Computed values

At the PBE+D3(BJ) level, trigonal SbI3 (at 2 GPa) shows a dilatation ΔV/V of -10.09 %.
According to PBEsol, full-Heusler MoCo2Ge has a magnetic moment of 0.57 Bohr magnetons per atom.
According to revPBE, TiZr2O6 (I4/mmm) (remark: doubtful: it includes the strain energy of another functional's geometry) has an E_f of -3.11 eV/atom.
At the PBE0 level, w-BN (#186) shows a calculated VBM–CBM gap of 7.42 eV. As measured, BN (phase not stated) has a band gap of 5.9 eV (298 K).
At the LDA level, beta-SiC (uniaxial ε_[001] = +2.4%, ε_⊥ = 0) shows an average nearest-neighbor distance ⟨d_NN⟩ of 1.889 Å, a shortest Si–neighbor distance in the first coordination shell of 1.889 Å and a longest Si bond length in the first coordination shell of 1.889 Å.
According to PBEsol, Nb2CSn MAX phase (#194) has a density of states N(E) averaged over approximately E_F ± 0.2 eV of 0.431 states/eV per atom.
According to PBEsol, tetragonal RbI3 (#139) has a calculated VBM–CBM gap of 0.00 eV.
At the PET-OMat-S (machine-learned potential) level, trigonal NbSiC2 (#156) shows a single-crystal elastic constant C44 of 41.50 GPa.
At the PET-MAD-S 1.6 (machine-learned potential) level, monoclinic RuWTi2O8 (#8) shows a softest optical mode frequency at q = 0 (negative if unstable) of 78.36 cm^-1.
According to rev-vdW-DF2, trigonal GeSiCSn (#156) has a volume per atom of 18.0 Å^3/atom.
At the MACE-MPA-0 (machine-learned potential) level, monoclinic ordered Ge2.5Si0.5N4 (#6) (under uniaxial strain of +0.5% in the [010] direction) shows an E_strained − E_unstrained of 0.297 meV/atom and a stress along the uniaxial loading direction (positive for tension) of 1.550 GPa.
At the r2SCAN level, trigonal HfWN (#157) ((11-20) in-plane biaxial strain of +2.4%, no out-of-plane cell relaxation) shows a density of states N(E) averaged over approximately E_F ± 0.2 eV of 0.285 states/eV per atom and a mean in-plane stress (negative in compression) of 14.11 GPa.